Simulation summary

BEEF-vdW run on monoclinic Al6Rh5Ir (C2/m), gallium substitutional on aluminum (next to 2 Ir and 6 Rh), substituted fraction x = 1/18 (remark: doubtful: it includes the strain energy of another functional's geometry) finished: substitution energy E_sub = 0.96 eV
WC run on Mg7In2 (P-31m), (0001) surface, 7.8 Å film finished: N(E) within ~0.2 eV of E_F = 0.531 states/eV per atom
r2SCAN run on (1 0 0)-oriented monoclinic Cu4Pt3 surface (C2/m), t_film = 10.4 Å finished: N(E) within ~0.2 eV of E_F = 0.569 states/eV per atom
PBEsol run on MnFe4PtNi2 (Cm), (010) surface, 5.4 Å film finished: specific surface energy = 2.40 J m⁻²
r2SCAN run on CsCl-type CuPd, silver substitutional on palladium, substituted fraction x = 1/16 finished: N(E) within ~0.4 eV of E_F = 0.706 states/eV per atom
PBEsol run on Ba2AlSnAs (P21/m) finished: Voigt–Reuss–Hill shear modulus = 15.05 GPa, VRH Young's modulus = 38.24 GPa, VRH Poisson's ratio = 0.270, longitudinal wave velocity of the polycrystalline aggregate = 3.188 km s⁻¹, transverse sound velocity v_t of the polycrystalline aggregate = 1.790 km s⁻¹, elastic Debye temperature θ_D = 181.3 K
HSE06 run on RbGeO6I (P312), neutral Rb interstitial, 27-atom cell finished: calculated widest band gap in the vicinity of the Fermi level = 3.939 eV, calculated energy of the lowest unoccupied state relative to the highest occupied state = 0.000 eV
HISS run on monoclinic H4FeO2Br2 (C2/m), neutral oxygen vacancy, supercell size: 36 atoms finished: calculated widest band gap in the vicinity of the Fermi level = 4.955 eV, calculated energy of the lowest unoccupied state relative to the highest occupied state = 4.955 eV, net spin magnetisation per cell = 16 Bohr magnetons, largest local magnetic moment (spin contribution) = 3.580 Bohr magnetons